DFT results

compound & system & functional & remark & result \\
\hline
OH-terminated α-cristobalite SiO2(101) (4.9 single silanols/nm²) & etch step (*O)3SiF + H2O(g) → (*O)2SiF(OH) + *OH (H2O breaking the Si-O back bond), periodic surface cell, 1.63 nm² in area & transition-state theory on ωB97M-V//r2SCAN+rVV10 with a CCSD(T) cluster correction & r2SCAN+rVV10 missed its lab check on barriers; a higher saddle may lie on the way & log10(rate/s⁻¹) per free site, from the gas at 1 Torr and 25 °C -18.7; log10(rate/s⁻¹) per free site, from the gas at 1 Torr and 250 °C -9.8; log10(rate/s⁻¹) per free site, from the gas at 1 Torr and 600 °C -4.9; common logarithm of the elementary-step rate constant in s⁻¹ at 25 °C, referenced to the adsorbed state -17.8; common logarithm of the elementary-step rate constant in s⁻¹ at 250 °C, referenced to the adsorbed state -4.9; common logarithm of the elementary-step rate constant in s⁻¹ at 600 °C, referenced to the adsorbed state 2.0 \\
CO2 on W(110) & - & RPBE//rev-vdW-DF2 & the same calculation in rev-vdW-DF2 missed its lab check on binding energies & harmonic Gibbs free energy of adsorption at 10 Pa and 200 °C 0.48 eV; harmonic Gibbs free energy of adsorption at 10 Pa and 300 °C 0.73 eV; harmonic Gibbs free energy of adsorption at 10 Pa and 400 °C 0.98 eV \\
gaseous CFCl & name: chlorofluoromethylene & binary-encounter-Bethe (BEB) theory on Hartree-Fock orbitals with an ωB97M-V threshold & not checked against measurements & Maxwellian-averaged ionization rate coefficient at an electron temperature of 2 eV 7.4e-17 m³/s; Maxwellian-averaged ionization rate coefficient at an electron temperature of 3 eV 7.3e-16 m³/s; Maxwellian-averaged ionization rate coefficient at an electron temperature of 5 eV 5.5e-15 m³/s; Maxwellian-averaged ionization rate coefficient at an electron temperature of 10 eV 3.2e-14 m³/s \\
monoclinic gallium(III) oxide & Ca_Ga, charge -1, on the Ga site with 6 O at 1.94 to 2.07 Å, atom: Ga with 6 O at 1.89 to 2.07 Å, 3.1 Å from the defect & HSE06 ΔSCF on r2SCAN geometries & such values missed their lab check, which had only other elements & Ga 2p core-level shift relative to the same site in the perfect crystal -0.52 eV; Ga 2p core-level shift with respect to the site-averaged pristine bulk value -0.56 eV \\
Si(100)-(2×1):H with one H per dimer atom & reaction BCl3 → BCl2* + Cl*, surface cell area 1.18 nm², p = 10 Pa & transition-state theory on HSE06-D3(BJ)//r2SCAN+rVV10 & r2SCAN+rVV10 missed its lab check on sticking probabilities; with estimated vibrations & log10 k_fwd (k_fwd in s⁻¹, adsorbed reactant) at 250 °C -6.1 \\
gaseous BCl2(NEtMe)⁻ & doublet, anion of: dichloro(ethylmethylamino)borane & ωB97X-D3(BJ) & the ion is at best metastable & charge on the B atom from Hirshfeld population analysis (HPA) -0.09 e; charge on each chlorine atom by Hirshfeld partitioning -0.29 e; net charge on the NEtMe moiety from Hirshfeld population analysis -0.34 e; Hirshfeld spin population on the B atom 0.60; Hirshfeld spin density on each chlorine atom 0.11; integrated Hirshfeld spin density on the ethylmethylamido ligand 0.18 \\
gaseous Ni(OAc)⁺ & triplet, cation of: (acetato)nickel & ωB97X-D3(BJ) & - & charge on the Ni atom from Hirshfeld population analysis (HPA) 0.93 e; Hirshfeld charge on the acetato ligand 0.07 e; Hirshfeld spin population on the Ni atom 1.67; Hirshfeld spin population on the acetato ligand 0.34 \\
gaseous SiHMeCl2 & name: dichloro(methyl)silane & r2SCAN-D4//ωB97X-D3(BJ) & not checked against measurements & VIE 10.62 eV; ionization energy (adiabatic) 10.28 eV \\